Calculations on Al substituting for Li in MgLi3 (space group Pm-3m) (1 in 24) with LDA (remark: doubtful) yield a substitution energy of -0.34 eV.